DFT results

one Se atom on free-standing graphene with a single C vacancy whose 3 rim atoms are replaced by N, at the penetration transition state; r2SCAN+rVV10 (remark: bonds of the sheet break open); max. harmonic vib. freq. of the guest (frozen host) 327 cm^-1; 2nd highest harmonic normal-mode frequency of the guest with all host atoms fixed 271 cm^-1
single Ne atom on free-standing 1H-MoS2 (monolayer), two S vacancies, one per face, at the shortest possible distance, at the penetration transition state; r2SCAN+rVV10 (remark: bonds of the sheet break open); max. harmonic vib. freq. of the guest (frozen host) 362 cm^-1; 2nd highest harmonic normal-mode frequency of the guest with all host atoms fixed 270 cm^-1; imag. freq. along the path (fixed sheet) 224 cm^-1